First-principles data

compound & symmetry & method & remark & result \\
\hline
KNaSeO4 & I-4 & DFT (r2SCAN) & - & mean electron mass 0.63 electron masses \\
SnZrTe & P4/nmm & MS0 & - & density of states within about 0.2 eV of the Fermi level 0.242 states/eV per atom \\
MgRbN3O6 & R3 & DFT (LDA) & doubtful: it includes the strain energy of another functional's geometry & energy of formation -1.24 eV per atom \\
kesterite-type CZGS & - & DFT (r2SCAN) & - & volume 18.5 Å³ per atom \\